DFT results

* trigonal TiNbWN$_3$ (space group P3m1, no. 156): SevenNet-0 (machine-learned potential) (remark: without LO-TO splitting) ω$_{max}$(Γ) 634 cm-1
* monoclinic In$_2$ScAlN$_4$ (space group Cm, no. 8): LDA (remark: doubtful) orientationally averaged effective hole mass (harmonic average) 0.499 mₑ